DFT results

rSCAN gives the (11-20) surface plane of AlB<sub>2</sub> in P6/mmm (7.5 Å thick film) a WF of 4.98 eV. r2SCAN gives a sheet of LaTe<sub>3</sub> a WF of 5.65 eV. WC gives the (111) surface plane of Cr in Im-3m (6.5 Å thick film) a WF of 4.31 eV. Experiment gives Cr (Im-3m) a work function of 4.5 eV (approximate). PBE predicts that the (110) surface plane of Al<sub>2</sub>CuCo in P4/mmm (12.2 Å thick film) has a WF of 4.70 eV. r2SCAN+rVV10 gives a sheet of MoPI in P63mc (4 layers) (remark: doubtful) a WF of 3.42 eV. rSCAN predicts that the (0001) surface plane of hexagonal NbSi<sub>2</sub> (10.9 Å thick film) has a WF of 4.12 eV. Experimentally, NbSi2 (P6222) has a work function of 4.34 eV. r2SCAN predicts that a neutral V<sub>In</sub> center in a sheet of GeIn<sub>2</sub>Te<sub>4</sub> (28-atom simulation cell) (remark: doubtful) has a WF of 5.42 eV. r2SCAN gives a sheet of TiPI in P3m1 (4-layer-thick film) (remark: doubtful) a WF of 3.70 eV. PBE predicts that the (100) surface plane of MoSiO<sub>4</sub> in Cmmm (9.5 Å thick film) has a WF of 6.18 eV. PBE+D3(BJ) gives a sheet of MoWTe<sub>4</sub> in Pmn2<sub>1</sub> (1-layer-thick film) a WF of 4.41 eV. LDA predicts that the (010) surface plane of ReW<sub>3</sub> in Immm (8.9 Å thick film) has a WF of 5.21 eV. optB86b-vdW predicts that a (100) film of AlGa<sub>2</sub>Ta (thickness ≈ 8 Å) has a WF of 4.61 eV. PW91 gives the (111) surface plane of NiAs<sub>2</sub> in Fm-3m (13.4 Å thick film) a WF of 4.76 eV. PBEsol predicts that the (110) surface plane of Fe<sub>2</sub>KS<sub>3</sub> in Cmcm (20.0 Å thick film) (remark: doubtful) has a WF of 3.79 eV. PBEsol gives a (110) film of AlNi (around 12 angstroms thick, outermost aluminum swapped out for platinum) a WF of 5.27 eV. PBEsol gives a (001) film of NiSi (thickness ≈ 8 Å) a WF of 4.56 eV. PBE gives a (111) film of Ag (around 7 angstroms thick, outermost silver swapped out for cobalt) a WF of 4.79 eV. PBEsol predicts that the (11-20) surface plane of AsP in R3m (10.9 Å thick film) has a WF of 4.52 eV. PBEsol predicts that the (10-10) surface of Ta2WN3 in P-62m (17.9 Å film) has a WF of 4.65 eV. PBEsol gives the (100) surface plane of AlAg<sub>3</sub> in Pmmn (9.2 Å thick film) a WF of 4.72 eV. PBE predicts that the (010) surface plane of SiC in Cm (7.0 Å thick film) has a WF of 4.80 eV. In experiments on SiC (4H, P63mc), the work function is 4.5 eV. PBE predicts that a (100) film of TiSi (about 11 Å thick, with Zr for the outermost Ti) has a WF of 3.54 eV. PBE gives the (11-20) surface plane of PbGe<sub>2</sub>C in P-6m2 (7.9 Å thick film) a WF of 3.98 eV. r2SCAN predicts that the (11-20) surface of WC-type NbN in P-6m2 (5.9 Å film) has a WF of 4.09 eV. Measurements on NbN (phase not stated) find a work function of 3.92 eV.